- CrTi4TaO12 (Cmmm): DFT-HSE06 E_form -3.02 eV per atom
- Ru5Os3PdPt (R3m, no. 160): HSE06+D3 E_form 0.01 eV per atom
- Pt4Ga2AlGe (Pmn21): OFR2 E_form -0.70 eV per atom
- Zn2Si5O12 (P2, no. 3): DFT-r2SCAN E_form -2.69 eV per atom
- Ga3AlO6 (Cm): DFT-r2SCAN E_form -2.39 eV per atom
- Cu3WO6 (Pa-3): DFT-HSE06 E_form -1.27 eV per atom
- NaY7Ag2Si6As4 (R3m, no. 160): DFT-r2SCAN E_form -0.98 eV per atom
- Gd2ScGaO6 (P21/c, no. 14): DFT-HSE06 E_form -3.20 eV per atom
- LiIr2Si (Fm-3m, no. 225): BEEF-vdW E_form -0.68 eV per atom
- MnFe2B3 (Pmma, no. 51): DFT-r2SCAN E_form -0.19 eV per atom
- Ir2Te3Se3 (Pmn21, no. 31): r2SCAN+rVV10 E_form -0.32 eV per atom
- CsNa2Th4Mg6P6N4F (I4/mmm, no. 139): r2SCAN+rVV10 E_form -1.43 eV per atom